Formula & Symmetry & Functional & Result \\
\hline
Sr$_{2}$Ca$_{3}$Pd$_{2}$ & C2/m & r2SCAN meta-GGA & product of resistivity and electron mean free path along the least favourable axis 43.1 ×10⁻¹⁶ Ω m² \\
Mg$_{2}$SnN & P6$_{3}$/mmc & r2SCAN meta-GGA & product of resistivity and electron mean free path along the least favourable axis 65.1 ×10⁻¹⁶ Ω m² \\
Y$_{7}$In$_{3}$C$_{2}$ & Cmmm & r2SCAN meta-GGA & product of resistivity and electron mean free path along the least favourable axis 50.8 ×10⁻¹⁶ Ω m² \\
Sc$_{2}$Pt$_{3}$ & Fdd2 & r2SCAN meta-GGA & product of resistivity and electron mean free path along the least favourable axis 30.0 ×10⁻¹⁶ Ω m² \\
BaMg$_{6}$Au$_{4}$ & P$\bar{6}$m2 & r2SCAN meta-GGA & product of resistivity and electron mean free path along the least favourable axis 29.2 ×10⁻¹⁶ Ω m² \\
EuMnH$_{5}$ & Pnma & r2SCAN meta-GGA & product of resistivity and electron mean free path along the least favourable axis 406 ×10⁻¹⁶ Ω m²; spin polarization P of the electric current -60 % \\
Hf2CuSi4 & Cmcm & r2SCAN meta-GGA & product of resistivity and electron mean free path along the least favourable axis 52.5 ×10⁻¹⁶ Ω m² \\
La$_{2}$Rh$_{2}$Ga$_{3}$ & C2/m & r2SCAN meta-GGA & product of resistivity and electron mean free path along the least favourable axis 22.5 ×10⁻¹⁶ Ω m² \\